MACE-MPA-0 (machine-learned potential) run on NbVO5 (Cm), +1.2% biaxial strain in the (010) plane finished: energy relative to the unstrained cell = 2.126 meV/atom, mean in-plane stress, positive in tension = 1.997 GPa
DFT-PBEsol run on Nb₃MoN₄ (Pmm2, orthorhombic), +4.5% uniaxial strain along [010] finished: calculated band gap = 0.00 eV
revPBE+D3(BJ) run on PbCdSSe (R3m, rhombohedral), at 1 GPa finished: hole mass (harmonic mean over directions) = 0.442 m_e
DFT-PBE run on Li₂TiF₆ (P4₂/mnm, tetragonal), -0.5% uniaxial strain along [100] finished: energy relative to the unstrained cell = 0.053 meV/atom, uniaxial stress, positive in tension = -0.302 GPa